Q: What does r²SCAN ΔSCF on HSE06 geometries give for an Al atom (bonded to 4 O at 1.74 to 1.85 Å; 3.2 Å from the defect's centre; 1.0 Å into the amorphous Al2O3 from the interface) at an O vacancy with added H (charge +3; 0.4 Å into the amorphous InGaZnO4 from the interface) in a stack of non-crystalline Al2O3 layer over a non-crystalline InGaZnO4 underlayer (remark: atoms' shifts narrowly missed their lab check; one small model of the interface; includes a wider rearrangement of the stack; an unsure alignment; atoms move off their sites; the passivant doesn't stay bonded at the defect; the frozen core made Al's shifts 12% off in test molecules)?
A: The Al 2p XPS peak shift toward higher binding energy from the average position inside the amorphous Al2O3 before the defect is introduced is 1.38 eV.

Q: What does HSE06 ΔSCF on r²SCAN geometries give for the complex formed by a Hf substitutional on Al and a Si substitutional on Al (Hf_Al–Si_Al) in alpha-aluminum(III) oxide (charge -2, atom: Al with 3 O at 1.79 Å, 2.4 Å from the defect) (remark: such values missed their lab check, which had only other elements)?
A: The change in aluminum 2p binding energy from its perfect-crystal value is -1.66 eV.

Task: estimate the HSE06 ΔSCF result for an Al atom (bonded to 4 O at 1.84 to 1.87 Å; 1.7 Å from the defect's centre; 2.7 Å into the amorphous Al2O3 from the interface) at an O vacancy (charge 0; 1.1 Å into the amorphous Al2O3 from the interface) in a stack of non-crystalline ZrO2 layer over a non-crystalline Al2O3 underlayer (remark: atoms' shifts narrowly missed their lab check; one small model of the interface; the frozen core made Al's shifts 12% off in test molecules).
Answer: Al 2p XPS peak shift toward higher binding energy from the average position inside the amorphous Al2O3 before the defect is introduced -0.95 eV

Q: What does PBEsol ΔSCF on r²SCAN geometries give for the complex formed by a S substitutional on N and a Sc substitutional on Al (S_N–Sc_Al) in aluminium nitride (AlN) (charge +1, atom: Al with 3 N at 1.85 to 1.86 Å and 1 S at 2.20 Å, 2.2 Å from the defect) (remark: such values missed their lab check, which had only other elements)?
A: The change in aluminum 2p binding energy from its perfect-crystal value is 0.60 eV.